Computed values

BeIn₂Si₅S₁₂ in P1, #1; DFT-r2SCAN; density 2.87 g/cm³; energy above competing phases 46 meV/atom; cohesive energy 4.10 eV/atom
Sc₄FeSe in Pnma, #62; DFT-r2SCAN; net magnetic moment 0.00 μB/atom